BH₂OH* on Mo(111) by RPBE//rev-vdW-DF2 (remark: the same calculation in rev-vdW-DF2 missed its lab check on binding energies) → harmonic ΔG_ads at 200 °C, 10 Pa 0.07 eV, harmonic ΔG_ads at 300 °C, 10 Pa 0.33 eV, harmonic ΔG_ads at 400 °C, 10 Pa 0.59 eV